DFT results

We ran r²SCAN on In₂Ga₆Sn in P3̄m1, No. 164 and found that its intensity reflection coefficient at 450 nm is 86 %, its intensity reflection coefficient at 550 nm is 86 %, its intensity reflection coefficient at 633 nm is 87 % and its intensity reflection coefficient at 650 nm is 86 %.